DFT results

Ti diffusion along the Σ7 (21-30)[0001] symmetric tilt grain boundary in hcp Ru
functional: PBEsol
remark: the same calculation in r2SCAN missed its lab check
relative energy of substitutional Ti, referenced to the most stable Ti state there: 0.00 eV
energy of the Ti–vacancy pair on the Ru lattice sites above the Ti ground-state configuration there: 1.46 eV
interstitial or interstitialcy Ti defect energy, with the most stable Ti state there as zero: 1.25 eV

V_O in a-In-Mg-O (In:Mg = 5:1), averaged over 7 O sites, each coordinated by 4 In
functional: HSE06
remark: a learned potential made the glass; not checked against measurements
lowest single-hop vacancy migration barrier, charge +2: 0.59 eV

aqueous cleavage of the Si-Ge bond of SiH-Ge at a corner of a ten-atom cage cut from silicon and capped with H, as on a (111) face, with Si elsewhere (a cluster model of SiGe) by water, 3 additional explicit water molecules, pure water, associative mechanism
functional: PBE0-D3(BJ)/SMD//B3LYP-D4
remark: this method missed its lab check; the change with temperature is unreliable; rough, as its top isn't a saddle; ωB97M-V's barriers for Ge and SiGe are far above those from measured etch rates
log10(k_Eyring/s⁻¹) per bond at 80 °C in pure water: -6.8
log10(k_Eyring/s⁻¹) per bond at 160 °C in pure water: -4.5

InGaZnO4 (R3m) with Pb on 25% of the Zn sites (3.1×10²¹ cm⁻³), crystal with Ga and Zn in separate layers, periodic array of neutral dopants, at the undoped r2SCAN lattice, site symmetry m, no spin-orbit coupling
functional: TASK on r²SCAN geometries
remark: not checked against measurements; the host is distorted throughout the cell
ΔE_VBM (doped minus undoped, host cores aligned): -0.318 eV
retained spectral weight at the valence band maximum (VBM): 80 %
Pb contribution to the valence band maximum: 1.0 %